DFT results

HSE gives Na₂YBiTe₂Se₂ (P2/m) a heat of formation of -1.21 eV atom⁻¹.
PET-OMat-S (machine-learned potential) gives BaPtAl₂ (R3̄m) a heat of formation of -0.73 eV atom⁻¹.
r²SCAN predicts that NaInHfF₆ (P312) has a heat of formation of -3.32 eV atom⁻¹.
r2SCAN+rVV10 gives FeCr₂SnO₆ (R3) a heat of formation of -2.02 eV atom⁻¹.
SevenNet-0 (machine-learned potential) gives scandium orthoarsenate (Pbcn) a heat of formation of -2.19 eV atom⁻¹.
r²SCAN predicts that Pb₆Se₂S₃ (C2) has a heat of formation of -0.52 eV atom⁻¹.
optB86b-vdW predicts that WAu₆Sn (P4/mmm) (remark: doubtful: it includes the strain energy of another functional's geometry) has a heat of formation of 0.28 eV atom⁻¹.
rev-vdW-DF2 predicts that In₄Al₂NSb₅ (Pm) has a heat of formation of 0.01 eV atom⁻¹.